Compound  Space group  Case  Theory  Remark  Result
Al$_3$N$_4$Y  Cm, #8  Ge-on-Al substitution (Ge$_{\mathrm{Al}}$), ordered alloy, Wyckoff position 2a, coordinated by 4 N at an average distance of 1.96 Å  DD-RSH-CAM  -  minimum Ge–N interatomic distance in charge state +1 1.88 angstrom; displacement of Ge from the lattice site in charge state +1 0.01 angstrom; minimum Ge–N interatomic distance in charge state -1 1.95 angstrom; displacement of Ge from the lattice site in charge state -1 0.20 angstrom
Ta3N5  Cmcm  Ge on Ta's site, on the 8f site with 6 N neighbours at a mean 2.09 Å  DFT (r2SCAN)  this charge state isn't settled  minimum Ge–N interatomic distance in charge state +3 1.89 angstrom; displacement of Ge from the lattice site in charge state +3 0.29 angstrom; minimum Ge–N interatomic distance in charge state +2 1.89 angstrom; displacement of Ge from the lattice site in charge state +2 0.29 angstrom; minimum Ge–N interatomic distance in charge state -1 1.85 angstrom; displacement of Ge from the lattice site in charge state -1 0.13 angstrom
GaAl7N8  Cm  Ge on Ga's site, an ordered alloy  DFT (r2SCAN)  this charge state isn't settled  minimum Ge–N interatomic distance in charge state 0 1.98 angstrom; displacement of Ge from the lattice site in charge state 0 0.14 angstrom; minimum Ge–N interatomic distance in charge state -1 2.01 angstrom; displacement of Ge from the lattice site in charge state -1 0.02 angstrom
Al$_7$BN$_8$  Cm, #8  Ge-on-B substitution (Ge$_{\mathrm{B}}$), ordered phase of the alloy  DFT (r2SCAN)  this charge state isn't settled  minimum Ge–N interatomic distance in charge state +1 1.88 angstrom; displacement of Ge from the lattice site in charge state +1 0.05 angstrom; minimum Ge–N interatomic distance in charge state 0 1.98 angstrom; displacement of Ge from the lattice site in charge state 0 0.09 angstrom; minimum Ge–N interatomic distance in charge state -1 1.98 angstrom; displacement of Ge from the lattice site in charge state -1 0.14 angstrom
Al$_7$N$_8$Sc  Cm, #8  Ge-on-Sc substitution (Ge$_{\mathrm{Sc}}$), ordered phase of the alloy  hybrid DFT (HSE06)  this charge state isn't settled  minimum Ge–N interatomic distance in charge state +1 1.86 angstrom; displacement of Ge from the lattice site in charge state +1 0.05 angstrom; minimum Ge–N interatomic distance in charge state -1 1.97 angstrom; displacement of Ge from the lattice site in charge state -1 0.09 angstrom
β-N$_4$Si$_3$  P6$_3$/m, #176  Ge-on-Si substitution (Ge$_{\mathrm{Si}}$)  DD-RSH-CAM  -  minimum Ge–N interatomic distance in charge state 0 1.81 angstrom; displacement of Ge from the lattice site in charge state 0 0.02 angstrom; minimum Ge–N interatomic distance in charge state -2 1.92 angstrom; displacement of Ge from the lattice site in charge state -2 1.60 angstrom
wurtzite AlN  P63mc  Ge on Al's site  DD-RSH-CAM  -  minimum Ge–N interatomic distance in charge state +1 1.86 angstrom; displacement of Ge from the lattice site in charge state +1 0.01 angstrom; minimum Ge–N interatomic distance in charge state -1 2.00 angstrom; displacement of Ge from the lattice site in charge state -1 0.03 angstrom